Computed values

| Crystal | Symmetry | Functional | Result |
|---|---|---|---|
| ZnAu2Sc2Al3 | #115 | r2SCAN+SOC | density of states within about 0.2 eV of the Fermi level 0.356 states/eV per atom |
| Pt2Ca2Mg | #71 | DFT-PBEsol | electron-phonon coupling constant λ 0.201; electrons' mean free path at 300 K 17.31 nm |